Computed values

crystal, system, functional, remark, "base-10 logarithm of the reaction probability per incident gas molecule at 300 °C, if not blocked by the layer"
reaction Ru(cymene)(tmm)* → Ru(cyclo[C(C(CH3)2)CHCHC(CH3)CHCH])(tmm)* + H* on Ru(0001) precovered with 7.5 CO per nm², "1.59 nm² cell, cymene: p-cymene, tmm: trimethylenemethane", harmonic transition-state theory on RPBE//rev-vdW-DF2, "the barrier may be far too high, as the path may not begin at the reactant's lowest pose; any barrier to entering the layer is left out; may be too fast, as any rise to the separated fragments isn't counted", -40.6
surface reaction HCHO* → HCO* + H* on the (111) face of rhodium at an initial methylcyclopentadienyl (MeCp) coverage of 1.9 nm⁻², lateral cell area: 1.57 nm², harmonic transition-state theory on r2SCAN+rVV10//rev-vdW-DF2, the same calculation in rev-vdW-DF2 missed its lab check on clean surfaces' barriers; any barrier to entering the layer is left out; the slab's lower magnetic state isn't used, 0.0
N2H4* → NH2NH* + H* on Mo(110) precovered with 7.1 CO/nm², lateral cell area: 1.12 nm², harmonic transition-state theory on rev-vdW-DF2, this method missed its lab check on clean surfaces' barriers; any barrier to entering the layer is left out, 0.0